crystal, symmetry, case, functional, remark, result, measured
Sn2MgCdO4, -, sheet, DFT (PBEsol), -, a 3.991 Å; mean nearest-neighbor separation 2.070 Å; geometric thickness (center to center of the outermost atoms) 1.765 Å; mean nearest-neighbour (NN) distance of cadmium for a coordination number of 4 2.168 Å; mean nearest-neighbour (NN) distance of magnesium for a coordination number of 4 1.974 Å, -
Zr3CN2, I4/mmm, "(001)-oriented surface, thickness t = 20.8 Å", DFT (PBE), doubtful: it includes the strain energy of another functional's geometry, specific surface energy 1.11 J/m2, -
ZnSO4, I-4, -, PBEsol+D3(BJ), doubtful: it relaxed to a cell whose proportions differ from the given one's by over 8%, formation energy -1.38 eV atom⁻¹, "ZnSO4 (Pnma): formation enthalpy -978.55 kJ/mol, or -1.6903 eV/atom (298 K)"
InGaNAs, -, "thin (11-20)-oriented layer, thickness ≈ 7 Å, indices referred to the ordered cell, Sb substituted for the outermost As", r2SCAN meta-GGA, -, calculated smallest valence-to-conduction band gap at the same k-point 0.442 eV, -
BiSbSeTe2, Pm, -, DFT (PBE), -, mean atomic volume 33.8 Å^3/atom, -
WS2, -, "P substituting for S in a sheet, 1/24 substitution", RPBE, doubtful: it includes the strain energy of another functional's geometry, substitutional energy 1.85 eV, -
VSe2, -, "As substituting for Se in a sheet, with 7.14% arsenic", DFT (PBE), doubtful, work function 5.11 eV, -
SnSeS, Imma, "(110)-oriented surface, thickness t = 5.3 Å", r2SCAN meta-GGA, -, EA 4.67 eV, -
OsSbSe, P21/c, "(010)-oriented surface, thickness t = 6.3 Å", DFT (PBEsol), -, specific surface energy 1.26 J/m2, -
tetragonal rutile VO2, -, -, DFT (PBEsol), -, electronic density of states near the Fermi level (within about 0.4 eV) 0.539 states/eV per atom; spin polarization around the Fermi energy 71.25 %; highest spin moment of any atom 1.013 μB, -
AlSb, -, "(110)-oriented surface, thickness t = 10.9 Å", vdW-DF-C09, doubtful: it includes the strain energy of another functional's geometry, specific surface energy 0.77 J/m2, -
Si2GeSn, P3m1, "(11-20)-oriented surface, hydrogen-terminated film, 8.1 Å thick", DFT (PBE), doubtful: it includes the strain energy of another functional's geometry, surface formation energy with respect to the bulk and H2 molecules 0.101 J/m2, -
Nb3MoN4, Pmm2, "neutral Mo monovacancy, 32-atom cell, μ_i = μ_i(pure element)", DFT (PBE), doubtful: it includes the strain energy of another functional's geometry, formation energy E_f 0.84 eV, -
HfTiO4, P21/m, "neutral F interstitial, 24-atom cell, from the pure elements", SevenNet-l3i5 (machine-learned potential), -, formation energy E_f -1.56 eV, -
dhcp Co, P63/mmc, -, DFT (PBE), -, electronic density of states near the Fermi level (within about 0.2 eV) 0.934 states/eV per atom; ⟨v_F⟩ 3.199 10⁵ m/s; spin polarization around the Fermi energy -67.41 %; highest spin moment of any atom 1.645 μB, "Co (phase not stated): ordered moment 1.71 μB (for Co, net of 3d and 4s parts, neutron diffraction)"
Bi2Sb2Se3Te3, -, "neutral Te-on-Se antisite (next to 3 Bi and 3 Sb) in a sheet, cell size N_atoms = 20", HSE06@PBE, doubtful, valence band maximum below the vacuum level 5.91 eV, -